When hexagonal tripotassium arsenide (No. 194) is calculated with r2SCAN+rVV10, the mass density is 2.19 g cm⁻³, the energy above the lowest-energy combination of other phases is -95 meV/atom and the cohesive energy of the solid is 1.93 eV/atom. As measured, K3As (P63/mmc) has a density of 2.14 g/cm³ (hexagonal, calculated from crystal structure).

When orthorhombic BiO4Re (No. 63) is calculated with DFT-r2SCAN, the mass density is 9.57 g cm⁻³, the energy above the lowest-energy combination of other phases is 3 meV/atom, the cohesive energy of the solid is 5.11 eV/atom and the DOS at the Fermi level is 0.17 per eV per atom.

We ran DFT-PBEsol on rhombohedral C8CrTi15 (No. 160) and found that its mass density is 4.69 g cm⁻³, its energy above the lowest-energy combination of other phases is 60 meV/atom and its DOS at the Fermi level is 0.55 per eV per atom.

We ran DFT-r2SCAN on CaSeO4 (I41/a) and found that its mass density is 4.09 g cm⁻³, its energy above the lowest-energy combination of other phases is -111 meV/atom and its cohesive energy of the solid is 4.48 eV/atom. In the lab, CaSeO4 (I41/a) shows a density of 3.93 g/cm³ (tetragonal).